[a mean-field microkinetic model on RPBE//rev-vdW-DF2 (worse than guessing on published processes)] thermal atomic layer deposition of CoSi on Co/Si-terminated CoSi(100) using Co(Me-amd)2 followed by SiH3CH3, doses: 10 Pa for 2 s then 100 Pa for 10 s, with 5 s purges, Me-amd: N,N'-dimethylacetamidinate (remark: this model missed its lab check; growth from the precursor alone may be false; the precursor already loosens a ligand as it lands; the model has no sink for the precursor's carbon, so any that stays limits growth; unlimited, CVD-like growth from an endless supply of gas, off the film's composition, with solid C favoured; the amount may depend on the film's assumed reach): net GPC (Co, 200 °C) = 180 atoms/nm², net GPC (Si, 200 °C) = 360 atoms/nm²
[a mean-field microkinetic model on RPBE//rev-vdW-DF2 (worse than guessing on published processes)] CoSi2 film grown by thermal ALD from successive Co(CO)3(NO), Si2Cl6 and H2 exposures, in that order, on Si-terminated CoSi2(111), doses: 10 Pa for 2 s then 100 Pa for 10 s then 100 Pa for 10 s, with 5 s purges (remark: this model missed its lab check; the model has no sink for the precursor's carbon, so any that stays limits growth; no growth of CoSi2; that may be false, as this functional puts deposition too far uphill): net GPC (Co, 100 °C) = 0.00 atoms/nm², net GPC (Si, 100 °C) = 0.00 atoms/nm², net GPC (Co, 200 °C) = 0.00 atoms/nm², net GPC (Si, 200 °C) = 0.00 atoms/nm², net GPC (Co, 300 °C) = 0.00 atoms/nm², net GPC (Si, 300 °C) = 0.00 atoms/nm²